Calculations on Ca4TeSeS2 [R-3m] with r²SCAN yield a computed electronic band gap of 1.66 eV.
Calculations on LuTeF7 [P4212] with G0W0 with spin-orbit coupling yield a computed electronic band gap of 8.49 eV.
Calculations on tetragonal TbO(OH) with HSE (remark: 4f levels left out) yield a computed electronic band gap of 6.68 eV.
With HSE06+D3, we obtain for LuBr3 [P63/mmc] a computed electronic band gap of 3.73 eV.